With PBEsol, we obtain for BAlPSb (space group No. 25) an electronic DOS in a window of about ±0.2 eV centered on the Fermi energy of 0.302 states/eV per atom and a ⟨vF⟩ of 5.860 10⁵ m/s. Calculations on CrMnB8 (space group No. 12) with r2SCAN yield an electronic DOS in a window of about ±0.2 eV centered on the Fermi energy of 0.095 states/eV per atom, a DOS spin polarization near EF of 6.83 % and a highest spin magnetic moment among all atomic sites of 0.771 μ_B. With PBE, we obtain for Ba4BiSb (space group I4mm) (-2.4% biaxial strain in the (001) plane, other dimensions held) an electronic DOS in a window of about ±0.2 eV centered on the Fermi energy of 0.664 states/eV per atom, an E(ε) − E(0) of 7.916 meV atom⁻¹ and a ⟨σ∥⟩ (tension positive) of -1.202 GPa. Calculations on MgPb (space group No. 187) with PBEsol yield an electronic DOS in a window of about ±0.2 eV centered on the Fermi energy of 0.468 states/eV per atom. With PW91, we obtain for NaCl-type SnSb an electronic DOS in a window of about ±0.2 eV centered on the Fermi energy of 0.493 states/eV per atom and a ⟨vF⟩ of 12.62 10⁵ m/s. Calculations on Hf2Zr2C3N (space group No. 160) (+1.5% uniaxial strain along [0001], other dimensions held) with LDA yield an electronic DOS in a window of about ±0.2 eV centered on the Fermi energy of 0.164 states/eV per atom. With BLYP, we obtain for AlB2-type TiB2 (space group P6/mmm) an electronic DOS in a window of about ±0.2 eV centered on the Fermi energy of 0.138 states/eV per atom. With PBEsol, we obtain for Ti2CrN3 (space group Immm) (-0.8% biaxial strain in the (001) plane) an electronic DOS in a window of about ±0.2 eV centered on the Fermi energy of 0.360 states/eV per atom, a DOS spin polarization near EF of -20.46 %, a highest spin magnetic moment among all atomic sites of 1.943 μ_B, an E(ε) − E(0) of 2.388 meV atom⁻¹ and a ⟨σ∥⟩ (tension positive) of -4.844 GPa. With PBE+D4, we obtain for LiAgAsCl (space group No. 59) (remark: doubtful: the k-mesh, or the interpolation on it, may be too coarse) an electronic DOS in a window of about ±0.2 eV centered on the Fermi energy of 0.220 states/eV per atom. Calculations on Pd2InSb (space group No. 31) with LDA yield an electronic DOS in a window of about ±0.2 eV centered on the Fermi energy of 0.291 states/eV per atom. Calculations on B2 MgTl (space group Pm-3m) (-0.75% biaxial strain in the (001) plane) with PBEsol yield an electronic DOS in a window of about ±0.2 eV centered on the Fermi energy of 0.374 states/eV per atom, a ⟨vF⟩ of 13.14 10⁵ m/s and a ⟨σ∥⟩ (tension positive) of -0.430 GPa. Calculations on NbMoS4 (space group No. 8) (on the lattice of NbMoSe4) with rev-vdW-DF2 yield an electronic DOS in a window of about ±0.2 eV centered on the Fermi energy of 0.457 states/eV per atom. Calculations on MnCoAlSi (space group No. 216) with PBE (remark: doubtful) yield an electronic DOS in a window of about ±0.2 eV centered on the Fermi energy of 0.741 states/eV per atom. With PBEsol, we obtain for FeB-type TiSi (space group Pnma) (+3% uniaxial strain along [001], other dimensions held) an electronic DOS in a window of about ±0.2 eV centered on the Fermi energy of 0.351 states/eV per atom. With SCAN, we obtain for TiNbGe4 (space group No. 22) (at 10 GPa) an electronic DOS in a window of about ±0.2 eV centered on the Fermi energy of 0.283 states/eV per atom. With PBEsol, we obtain for IrMn (space group P4/mmm) (+1.5% uniaxial strain along [110]) an electronic DOS in a window of about ±0.2 eV centered on the Fermi energy of 0.967 states/eV per atom, a ⟨vF⟩ of 4.908 10⁵ m/s and a DOS spin polarization near EF of 13.71 %.